Ca₂InIr₂Sn₃ in Cm, (010)-oriented surface, 10.8 Å film
functional: HSE12s
remark: doubtful: it includes the strain energy of another functional's geometry
surface energy: 1.20 J/m2

ordered Ta₀.₅Nb₀.₅W in P4/mmm, (110)-oriented surface, 11.3 Å film
functional: DFT (LDA)
remark: doubtful: it includes the strain energy of another functional's geometry
surface energy: 3.17 J/m2

Ba₂IrO₄ in I4/mmm, (001)-oriented surface, 6.6 Å film
functional: DFT (LDA)
remark: doubtful: it includes the strain energy of another functional's geometry
surface energy: 0.61 J/m2

Cs₂K₂O₄Os in C2/m, (010)-oriented surface, 6.4 Å film
functional: r2SCAN+D3(BJ)
remark: doubtful: it includes the strain energy of another functional's geometry
surface energy: 0.50 J/m2

AlO₆ScY₂ in P2₁/c, (010)-oriented surface, 5.5 Å film
functional: DFT (r2SCAN)
surface energy: 1.49 J/m2

Al₆NbW in C2/m, (010)-oriented surface, 3.9 Å film
functional: DFT (r2SCAN)
surface energy: 2.06 J/m2

CuPd₄ in I4/mmm, (110)-oriented surface, 5.8 Å film
functional: BEEF-vdW
remark: doubtful: it includes the strain energy of another functional's geometry
surface energy: 1.46 J/m2

Au3In2Bi in Cmcm, (010) surface, 3.8 Å film
functional: GAM
remark: doubtful: it includes the strain energy of another functional's geometry
surface energy: 0.30 J/m2

As₂Ni₃Sb₂ in P2₁/c, (010)-oriented surface, 12.7 Å film
functional: BLYP
remark: doubtful: it includes the strain energy of another functional's geometry
surface energy: 0.45 J/m2

SiTa₃ in I4̄, (110)-oriented surface, 14.4 Å film
functional: DFT (PBEsol)
surface energy: 2.63 J/m2

Ag₂CaS₂ in P3̄m1, (112̄0)-oriented surface, 10.3 Å film
functional: DFT (LDA)
remark: doubtful: it includes the strain energy of another functional's geometry
surface energy: 0.78 J/m2

Mo₂NbW in F4̄3m, (110)-oriented surface, 9.0 Å film
functional: DFT (r2SCAN)
surface energy: 3.01 J/m2